Task: estimate the HISS+SOC result for Nb2VReS8 (Imm2, No. 44).
Answer: calculated band gap 0.00 eV

Q: What does r2SCAN meta-GGA give for DyZnSi (P-6m2, No. 187)?
A: The atomic volume is 19.8 Å3/atom.

Task: estimate the rev-vdW-DF2 result for PN2F5 (Immm) (remark: doubtful: two programs disagree under rev-vdW-DF2).
Answer: atomic volume 14.5 Å3/atom

Q: What does GGA-PBEsol give for WFeNi6 (P4/mmm, No. 123) (at a pressure of 2.5 GPa)?
A: The DOS near E_F (about ±0.2 eV) is 1.208 states/eV per atom, the spin polarization P close to the Fermi level is -40.39 %, the maximum local spin moment is 2.925 μB, the magnetocrystalline anisotropy energy (positive for an easy axis) is 0.070 meV per atom, the magnetocrystalline anisotropy energy density (positive for an easy axis) is 1.016 MJ/m³ and the orbital magnetic moment of the most magnetic element is 0.072 μB.

Q: What does GGA-PBEsol give for Pt5NiCu4 (P4/mmm, No. 123)?
A: The atomic volume is 13.2 Å3/atom.

Q: What does DFT-LDA give for Hf2InC MAX phase (P63/mmc)?
A: The DOS near E_F (about ±0.2 eV) is 0.250 states/eV per atom.

Task: estimate the GGA-PBEsol result for GaAlBP3 (Cm, No. 8).
Answer: bulk modulus B 104 GPa

Task: estimate the HISS result for ScBiTe (P4/nmm).
Answer: C44 15.74 GPa, Poisson's ratio ν_H in the Hill approximation 0.318, polycrystalline longitudinal sound velocity 3.624 km s⁻¹, shear sound speed (polycrystalline) 1.871 km s⁻¹ and Debye characteristic temperature from elastic data 208.1 K

Q: What does r2SCAN meta-GGA give for YRh3B (Pm-3m, No. 221) (cell parameters taken from ScRh3B)?
A: The mean nearest-neighbour distance is 2.215 angstrom and the average of the 12 shortest interatomic distances from the Y site is 2.893 angstrom.

Task: estimate the r2SCAN meta-GGA result for SrAg2SnS3Se (P1, No. 1).
Answer: atomic volume 24.8 Å3/atom

Task: estimate the r2SCAN meta-GGA result for Mo8Ir (I4/mmm).
Answer: atomic volume 15.6 Å3/atom

Task: estimate the HSE06 hybrid DFT result for Nb2O5 (C2/m, No. 12).
Answer: unit-cell parameter a 8.448 angstrom, lattice constant b 6.668 angstrom, cell length c 5.716 angstrom, mean nearest-neighbour distance 1.843 angstrom and conventional unit cell angle β 129.9 °

Q: What does HSE03 give for Mo3Au (Pm-3n, No. 223)?
A: The Poisson's ratio ν_H in the Hill approximation is 0.397, the polycrystalline longitudinal sound velocity is 5.197 km s⁻¹, the shear sound speed (polycrystalline) is 2.147 km s⁻¹ and the Debye characteristic temperature from elastic data is 289.2 K.

Task: estimate the r2SCAN meta-GGA result for Cu2HgGeSe2Te2 (Amm2) (+3.6% uniaxial strain along [100], other dimensions held).
Answer: E_strained − E_unstrained 8.810 meV per atom and axial stress under uniaxial loading (tensile positive) 3.074 GPa

Task: estimate the AK13 result for InAlP2 (P3m1, No. 156) (remark: doubtful).
Answer: m_e* 0.52 m0

Task: estimate the HSE06 hybrid DFT result for MnGeS4 (C2/m, No. 12).
Answer: total magnetic moment per atom 0.50 μB per atom